Sr3AgBi3 [C2/m]; r2SCAN+rVV10; states at the Fermi level per eV per atom of its element (Sr 4d) 0.071; states at the Fermi level per eV per atom of its element (Ag 4d) 0.022; states at the Fermi level per eV per atom of its element (Bi 6s) 0.007; states at the Fermi level per eV per atom of its element (Bi 6p) 0.15
Rb2GeB4O9 [P21]; r2SCAN shifted to the HSE06 gap; onset of direct absorption at 1 per μm 6.66 eV; computed onset above band gap 0.63 eV; onset of direct absorption at 10 per μm 7.96 eV; direct absorption at 589 nm 0.00 per μm; efficiency of an ideal solar cell 0.5 μm thick by direct absorption 0.0 %
Mn2ZrF8 [C2/m]; DFT-HSE06; computed least direct gap 5.64 eV
CuH3IO6·H2O [P212121]; r2SCAN+rVV10; distance to the next valence band of its spin 0.00 eV
PaGeSe3 [Pmc21]; r2SCAN+rVV10 shifted to the HSE06 gap; refractive index at long wavelengths 3.50; electronic permittivity 12.2; refractive index at 589 nm 3.23; birefringence at long wavelengths 0.738; birefringence at 589 nm 0.250; onset of direct absorption at 1 per μm 0.59 eV
MoPd12Al3 [P4/mmm]; DFT-r2SCAN; plasma frequency 3.18 eV; rms Fermi velocity 3.13 ×10⁵ m/s; resistivity times mean free path 17.5 ×10⁻¹⁶ Ω m²; lowest plasma frequency 2.06 eV; highest plasma frequency 3.61 eV; resistivity times mean free path along best axis 14.2 ×10⁻¹⁶ Ω m²
MoCoP [Pnma]; DFT-r2SCAN; plasma frequency 2.26 eV; rms Fermi velocity 2.57 ×10⁵ m/s; resistivity times mean free path 26.2 ×10⁻¹⁶ Ω m²; lowest plasma frequency 1.54 eV; highest plasma frequency 2.71 eV; resistivity times mean free path along best axis 17.7 ×10⁻¹⁶ Ω m²
Sc2RhPt [P4/mmm]; DFT-r2SCAN; unscreened plasma energy of free electrons 5.98 eV; least unscreened plasma energy over polarisations 5.48 eV; lowest plasmon 11.58 eV; plasmonic quality −ε1/ε2 at 633 nm 0.85; sunlight absorbed by an opaque piece 37 %; daylight through a 10 nm film 52 %
YPt2Si2 [I4/mmm]; DFT-r2SCAN; permittivity at 633 nm (ε1) -2.7; permittivity at 633 nm (ε2) 12
Sn2Ge2O7 [P-1]; DFT-r2SCAN; bulk over shear modulus 2.04; longitudinal sound speed 5.03 km/s; transverse sound speed 2.74 km/s; mean sound speed 3.05 km/s; Debye temperature 381 K; minimum lattice thermal conductivity 1.0 W/(m K)
TbIr2Si2 [I4/mmm]; DFT-r2SCAN; plasma frequency 4.50 eV; rms Fermi velocity 5.75 ×10⁵ m/s; resistivity times mean free path 16.4 ×10⁻¹⁶ Ω m²; lowest plasma frequency 3.89 eV; highest plasma frequency 5.52 eV; resistivity times mean free path along best axis 11.8 ×10⁻¹⁶ Ω m²
Rb3MnO4 [C2]; r2SCAN+U shifted to the HSE06 gap; refractive index at long wavelengths 1.72; electronic permittivity 2.97; refractive index at 589 nm 1.76; birefringence at long wavelengths 0.014; birefringence at 589 nm 0.014; Abbe number 24